First-principles data

A sheet of MoSe2 (+1% uniaxial strain in its plane, at right angles to a shortest lattice vector) was studied in HSE, where its calculated smallest direct gap equals 2.012 eV.
Cd2SSe (P-4m2) was studied in Stillinger-Weber (force field), where its elastic constant C44 equals 40.61 GPa, its Poisson's ratio (Hill average) equals 0.240, its longitudinal speed of sound in a polycrystal equals 4.445 km/s, its transverse speed of sound in a polycrystal equals 2.598 km/s and its elastic Debye temperature equals 288.7 K.
Within GGA-PBEsol, Ba1 O6 Pb1 Ti2 (Pmm2, No. 25) (remark: doubtful) is found to have a hole mass (harmonic mean over directions) of 0.885 m_e.
Within r²SCAN, siderite (FeCO3) (R-3c) (spins ferromagnetic) is found to have a calculated band gap of 0.00 eV.
Cr5 N6 Ta1 (P-6m2, No. 187) was studied in PET-OMat-S (machine-learned potential), where its lowest optical phonon at the zone centre (negative if imaginary) equals 73.20 cm⁻¹.
CdZn2O3 (P63mc) was studied in GGA-PBE, where its energy of formation equals -1.25 eV/atom.
Within PBE+D3(BJ), 1T-HfSe2 (P-3m1, No. 164) is found to have a volume of 24.2 Å³/atom.
Within DFT-LDA, Hg1 O4 S1 (F-43m, No. 216) (remark: doubtful: the cell is unstable against strain in DFT) is found to have an elastic constant C11 of 64.57 GPa, an elastic constant C12 of 72.48 GPa and an elastic constant C44 of -10.64 GPa.